DFT results

[DFT (r2SCAN)] CaPdIn (Pnma): product of λ and the phonons' mean square energy in r2SCAN, with any correction for spin-orbit coupling = 52 meV², logarithmic mean energy of the phonons that couple = 10.5 meV
[DFT (r2SCAN)] Ca2Pd3 (Immm): product of λ and the phonons' mean square energy in r2SCAN, with any correction for spin-orbit coupling = 31 meV², logarithmic mean energy of the phonons that couple in r2SCAN, with any correction for spin-orbit coupling = 11.5 meV
[DFT (r2SCAN)] Ti3GeC2 (P63/mmc): product of λ and the phonons' mean square energy in r2SCAN, with any correction for spin-orbit coupling = 490 meV², logarithmic mean energy of the phonons that couple in r2SCAN, with any correction for spin-orbit coupling = 29.9 meV
[DFT (r2SCAN)] NaBaNb2O6 (P4/mmm): product of λ and the phonons' mean square energy in r2SCAN, with any correction for spin-orbit coupling = 492 meV², logarithmic mean energy of the phonons that couple in r2SCAN, with any correction for spin-orbit coupling = 36.5 meV, thermodynamic critical field at 0 K = 0 mT
[DFT (r2SCAN)] CuAl2Se4 (I-42m): product of λ and the phonons' mean square energy in r2SCAN, with any correction for spin-orbit coupling = 93 meV², logarithmic mean energy of the phonons that couple = 10.7 meV
[Eliashberg theory (on r²SCAN's linear response, with PBEsol's spin-orbit correction)] PbY5Te4 (I4/m): product of λ and the phonons' mean square energy in r2SCAN, with any correction for spin-orbit coupling = 72 meV², logarithmic mean energy of the phonons that couple in r2SCAN, with any correction for spin-orbit coupling = 11.0 meV
[DFT (r2SCAN)] NiPdGe (P4/nmm): product of λ and the phonons' mean square energy in r2SCAN, with any correction for spin-orbit coupling = 35 meV², logarithmic mean energy of the phonons that couple = 12.6 meV
[DFT (r2SCAN)] ScZnAl2 (P4/mmm): product of λ and the phonons' mean square energy in r2SCAN, with any correction for spin-orbit coupling = 144 meV², logarithmic mean energy of the phonons that couple in r2SCAN, with any correction for spin-orbit coupling = 23.1 meV
[DFT (r2SCAN)] Li5Ca3Ag2 (P4/mbm): product of λ and the phonons' mean square energy in r2SCAN, with any correction for spin-orbit coupling = 117 meV², logarithmic mean energy of the phonons that couple = 11.5 meV
[DFT (r2SCAN)] Pr4As3Se (Cmmm): product of λ and the phonons' mean square energy in r2SCAN, with any correction for spin-orbit coupling = 64 meV², logarithmic mean energy of the phonons that couple in r2SCAN, with any correction for spin-orbit coupling = 15.9 meV
[DFT (r2SCAN)] Sc6Mg2N (Fm-3m): product of λ and the phonons' mean square energy in r2SCAN, with any correction for spin-orbit coupling = 133 meV², logarithmic mean energy of the phonons that couple in r2SCAN, with any correction for spin-orbit coupling = 22.6 meV
[DFT (r2SCAN)] Mg6Pd (Cmcm): product of λ and the phonons' mean square energy in r2SCAN, with any correction for spin-orbit coupling = 112 meV², logarithmic mean energy of the phonons that couple in r2SCAN, with any correction for spin-orbit coupling = 16.5 meV
[DFT (r2SCAN)] 413 MAX phase AlTi4N3: product of λ and the phonons' mean square energy in r2SCAN, with any correction for spin-orbit coupling = 240 meV², logarithmic mean energy of the phonons that couple in r2SCAN, with any correction for spin-orbit coupling = 36.3 meV, depairing current density without defects = 0.00 MA/cm²
[Eliashberg theory (on r²SCAN's linear response, with PBEsol's spin-orbit correction)] LuHfN2 (R-3m): product of λ and the phonons' mean square energy in r2SCAN, with any correction for spin-orbit coupling = 882 meV², logarithmic mean energy of the phonons that couple = 32.1 meV
[Eliashberg theory (on r²SCAN's linear response, with PBEsol's spin-orbit correction)] Zr2TaC2 (C2/c): product of λ and the phonons' mean square energy in r2SCAN, with any correction for spin-orbit coupling = 656 meV², logarithmic mean energy of the phonons that couple = 30.0 meV
[DFT (r2SCAN)] LaNi2Al3 (Cmcm): product of λ and the phonons' mean square energy in r2SCAN, with any correction for spin-orbit coupling = 125 meV², logarithmic mean energy of the phonons that couple in r2SCAN, with any correction for spin-orbit coupling = 17.7 meV, thermodynamic critical field at 0 K = 0 mT